DFT results

Crystal; System; Functional; Remark; Result
clean (10-10)-oriented AlN surface; "surface Al atom (bonded to 3 N, and to Cl of the adsorbate; 0.1 Å below the adsorbate-free surface's top heavy atom) beside intact adsorbed SiMe3Cl, at a coverage of 1.08/nm²"; PBEsol ΔSCF on r2SCAN+rVV10 geometries; "its lab check passed, but had no case like this; at best metastable, as a reacted form is lower"; aluminum 2p3/2 core-electron binding energy shift (ΔCEBE) from the same level in the substrate 0.64 eV
bare α-Al2O3(0001); "surface Al atom (bonded to 3 O, and to C of the adsorbate; 0.7 Å above the adsorbate-free surface's top heavy atom) beside reacted SiMe3(OH) (split into C2H7OSi (on Al and O) and CH3 (on Al)), coverage 0.73 per nm²"; r2SCAN ΔSCF on r2SCAN+rVV10 geometries; "its lab check passed, but had no case like this; other products may be lower"; "aluminum 2p3/2 core-electron binding energy shift (ΔCEBE) from the same level in the substrate -0.69 eV; initial-state contribution to the substrate-referenced aluminum 2p3/2 binding-energy shift -0.95 eV; screening component of the substrate-referenced aluminum 2p3/2 binding-energy shift 0.26 eV"
clean (110)-oriented RuAl surface; "surface Al atom (bonded to 6 Ru and 3 Al, and to 2 Si of the adsorbate; level with the adsorbate-free surface's top heavy atom) beside reacted trisilylamine (split into H4NSi3 (on Al and Ru) and 5 × H (on Ru)), at a coverage of 1.00/nm²"; r2SCAN ΔSCF on r2SCAN+rVV10 geometries; "its lab check passed, but had no case like this; other products may be lower"; "aluminum 2p3/2 core-electron binding energy shift (ΔCEBE) from the same level in the substrate 0.58 eV; initial-state contribution to the substrate-referenced aluminum 2p3/2 binding-energy shift 0.59 eV; screening component of the substrate-referenced aluminum 2p3/2 binding-energy shift -0.01 eV"
bare NiAl(110); "surface Al atom (bonded to 6 Ni and 4 Al, and to C of the adsorbate; level with the adsorbate-free surface's top heavy atom) beside reacted GaMe3 (split into C2H6Ga (on Ni) and CH3 (on Al and Ni)), coverage 1.08 per nm²"; r2SCAN ΔSCF on r2SCAN+rVV10 geometries; "its lab check passed, but had no case like this; other products may be lower"; "aluminum 2p3/2 core-electron binding energy shift (ΔCEBE) from the same level in the substrate 0.25 eV; initial-state contribution to the substrate-referenced aluminum 2p3/2 binding-energy shift 0.33 eV; screening component of the substrate-referenced aluminum 2p3/2 binding-energy shift -0.08 eV"
OH-terminated amorphous SiO2 (4.1 OH nm⁻²); Al atom (bonded to H and 2 C, and to O of the surface) of intact adsorbed AlHMe2, at a coverage of 0.69/nm²; HSE06 ΔSCF on r2SCAN+rVV10 geometries; "not checked against measurements; one small patch, and a learned potential made the glass; the surface is metastable, as it has a lower form; at best metastable, as a reacted form is lower"; core-level Al 2p3/2 binding-energy shift (relative to Al bonded to H and 2 C in gaseous AlHMe2) -1.64 eV